Simulation summary

## Nb2WMoSe8 (space group P1, no. 1)
GFN1-xTB (tight binding) results
density of states within about 0.4 eV of the Fermi level: 0.614 states/eV per atom

## La2Rh2Pd4B (space group P4/mmm, no. 123)
PBEsol results
density of states within about 0.4 eV of the Fermi level: 0.219 states/eV per atom

## HfTiGe (space group P31m, no. 157), neutral V_Ge (next to 6 Hf and 3 Ti), 27-atom host supercell
rev-vdW-DF2 results
density of states within about 0.4 eV of the Fermi level: 0.758 states/eV per atom

## Zr4MoIn3 (space group P4/mmm), neutral Mo-on-Zr antisite (12-fold site), 32-atom cell
r2SCAN results
density of states within about 0.4 eV of the Fermi level: 0.628 states/eV per atom

## Mg14NiSn (space group P-6m2, no. 187), neutral Ni_Mg (next to 10 Mg, 1 Ni and 1 Sn), 32-atom host supercell
PBEsol results
density of states within about 0.4 eV of the Fermi level: 0.394 states/eV per atom

## D03 Fe3Si, Li_Si, 1 in every 8 substituted
r2SCAN results
density of states within about 0.4 eV of the Fermi level: 0.741 states/eV per atom
spin polarisation near the Fermi level: -45.04 %
largest spin moment on one atom: 2.658 μB

## NbMo3S7Se (space group Pm, no. 6)
HSE06+D3(BJ) results
remark: doubtful
density of states within about 0.4 eV of the Fermi level: 0.187 states/eV per atom

## Au4AgIn (space group P2/m, no. 10)
PBEsol results
density of states within about 0.4 eV of the Fermi level: 0.294 states/eV per atom

## Lu2Cr2CSi2 (space group Fmmm, no. 69)
r2SCAN+rVV10 results
density of states within about 0.4 eV of the Fermi level: 0.657 states/eV per atom

## MgPd7As2Te2 (space group I4/mmm, no. 139)
TM results
density of states within about 0.4 eV of the Fermi level: 0.412 states/eV per atom

## Ti2Si3 (space group Fmmm, no. 69)
r2SCAN results
density of states within about 0.4 eV of the Fermi level: 0.330 states/eV per atom

## ordered Sn0.125Ge0.25Si0.625 (space group P3m1, no. 156), neutral Ge_i, 48-atom host supercell
r2SCAN results
density of states within about 0.4 eV of the Fermi level: 0.203 states/eV per atom

## Ti4Ru5Ga (space group P4/mmm, no. 123), Pb_Ga, 1 in every 4 substituted
HISS results
density of states within about 0.4 eV of the Fermi level: 0.142 states/eV per atom

## YPd6Ga4 (space group P-6m2, no. 187), neutral Y_Pd (4-fold site), 33-atom host supercell
HSE12 results
density of states within about 0.4 eV of the Fermi level: 0.288 states/eV per atom

## BaHf4S8 (space group R-3m, no. 166), neutral Hf_i, 26-atom host supercell
HSE06 results
density of states within about 0.4 eV of the Fermi level: 0.268 states/eV per atom

## AlB2 (space group P6/mmm, no. 191)
optPBE-vdW results
density of states within about 0.4 eV of the Fermi level: 0.128 states/eV per atom

## ScCoSn4 (space group Fmmm, no. 69), Rh_Co, 1 in every 4 substituted
WC results
density of states within about 0.4 eV of the Fermi level: 0.526 states/eV per atom

## Zr6AgIn (space group Pm-3, no. 200)
LDA results
density of states within about 0.4 eV of the Fermi level: 1.015 states/eV per atom

## La2Pt6PdB (space group R-3m), Y substituting for La, 1 in 8
HISS results
density of states within about 0.4 eV of the Fermi level: 0.410 states/eV per atom

## GdNi2O4 (space group I41/a), Fe substituting for Ni, 1 in 8
r2SCAN results
density of states within about 0.4 eV of the Fermi level: 0.209 states/eV per atom
spin polarisation near the Fermi level: -70.89 %
net spin moment of the cell: 34 μB
largest spin moment on one atom: 6.753 μB

## Pt5PdSe12 (space group C2/m, no. 12), Br_Se (site 4 of 4), 1 in every 24 substituted
HSE06+D3(BJ) results
density of states within about 0.4 eV of the Fermi level: 0.115 states/eV per atom

## Hf2ZrRhAu2Al3 (space group Amm2), neutral Hf-on-Al antisite (site 2 of 2), 36-atom cell
r2SCAN+SOC results
density of states within about 0.4 eV of the Fermi level: 0.447 states/eV per atom

## Sc4IrPd3 (space group P4/mmm), neutral Ir-on-Sc antisite (next to 4 Ir, 4 Pd and 6 Sc), 32-atom cell
PBEsol results
density of states within about 0.4 eV of the Fermi level: 0.662 states/eV per atom

## Hf4NiGe4 (space group C2/m, no. 12), Zr_Hf (14-fold site), 1 in every 12 substituted
SG4 results
density of states within about 0.4 eV of the Fermi level: 0.452 states/eV per atom

## Ir3Si (space group I4/mcm, no. 140), Pb_Si, 1 in every 8 substituted
r2SCAN+rVV10 results
density of states within about 0.4 eV of the Fermi level: 0.548 states/eV per atom

## HfNi2Si2 (space group I4/mmm, no. 139), Mo_Ni, 1 in every 10 substituted
r2SCAN+rVV10 results
density of states within about 0.4 eV of the Fermi level: 0.520 states/eV per atom

## Au4In3SnSb4 (space group Cm), neutral Sn-on-Sb antisite (site 2 of 4), 36-atom cell
PBEsol results
density of states within about 0.4 eV of the Fermi level: 0.381 states/eV per atom

## β-W-type Nb3In, W_Nb, 1 in every 24 substituted
PBEsol results
density of states within about 0.4 eV of the Fermi level: 1.281 states/eV per atom

## Si2CSn (space group Ama2)
r2SCAN+SOC results
density of states within about 0.4 eV of the Fermi level: 0.299 states/eV per atom

## Ga4NP2Sb (space group Pmm2, no. 25), neutral V_Sb, 32-atom host supercell
PBEsol results
density of states within about 0.4 eV of the Fermi level: 0.157 states/eV per atom

## IrO2 (space group Pa-3), As substituting for O, 1 in 16
optB86b-vdW results
density of states within about 0.4 eV of the Fermi level: 0.602 states/eV per atom

## Au3Ag2In (space group Pmmn), neutral Ag vacancy, 24-atom cell
r2SCAN results
density of states within about 0.4 eV of the Fermi level: 0.273 states/eV per atom